rVV10 gives a sheet of SnGeS3 (P21/c) (1 layer) an electron affinity of 4.06 eV.